First-principles data

formula & system & theory & remark & segregation energy at the most stable site, relative to a substitutional site in bulk TaN (negative = favorable segregation) [eV] \\
\hline
Cu substitution for Ta at the (11$\bar{2}$2) TB in WC-type TaN & area per solute atom of 0.84 nm² & r²SCAN & not checked against measurements; the solute relaxes over 1 Å off that site & -2.21 \\